r²SCAN+D3(BJ) gives RuI3 in P63/mcm (+3% shear strain between [0001] and [1-100]) a density of states within about 0.2 eV of the Fermi level of 0.962 states/eV per atom, an energy relative to the unstrained cell of 0.457 meV/atom and a shear stress of 0.157 GPa.
PBEsol gives AgCu8 in I4/mmm a density of states within about 0.2 eV of the Fermi level of 0.301 states/eV per atom.
r2SCAN predicts that B11 TiAu in P4/nmm, tetragonal has a density of states within about 0.2 eV of the Fermi level of 0.493 states/eV per atom and a mean Fermi velocity of 4.221 10⁵ m/s.
LDA predicts that TaPd₆Al in P4/mmm, tetragonal has a density of states within about 0.2 eV of the Fermi level of 0.125 states/eV per atom.
rev-vdW-DF2 predicts that TiTaS2Te2 in P3m1 (on the lattice of ZrTaS2Te2) has a density of states within about 0.2 eV of the Fermi level of 0.662 states/eV per atom.
HSE06 predicts that B₃AsSb₂ in Cm, monoclinic has a density of states within about 0.2 eV of the Fermi level of 0.105 states/eV per atom.
PBEsol predicts that Y2FeAu in P4/mmm (-0.75% biaxial strain in the (001) plane) (remark: doubtful) has a density of states within about 0.2 eV of the Fermi level of 0.768 states/eV per atom, a spin polarisation near the Fermi level of -6.44 %, a largest spin moment on one atom of 0.586 μB and an energy relative to the unstrained cell of -1.125 meV/atom.
r²SCAN+D3(BJ) gives VS₂ in P-6m2, hexagonal a density of states within about 0.2 eV of the Fermi level of 0.152 states/eV per atom, a spin polarisation near the Fermi level of -58.95 % and a largest spin moment on one atom of 1.013 μB.
r²SCAN+SOC gives Hg₅Cu₃ in P4/mmm, tetragonal a density of states within about 0.2 eV of the Fermi level of 0.318 states/eV per atom.
r2SCAN gives ordered MnSn₀.₅Ge₀.₅ in I4mm, tetragonal a density of states within about 0.2 eV of the Fermi level of 0.613 states/eV per atom and a mean Fermi velocity of 1.289 10⁵ m/s.
HSE12+SOC predicts that CaAuAg3 in I4mm (on the lattice of CaAuCd3) has a density of states within about 0.2 eV of the Fermi level of 0.332 states/eV per atom.
PBEsol gives alpha-TiCu₄ (+3% biaxial strain parallel to (001)) a density of states within about 0.2 eV of the Fermi level of 0.491 states/eV per atom, an energy relative to the unstrained cell of 5.510 meV/atom and a mean in-plane stress, positive in tension of 2.234 GPa.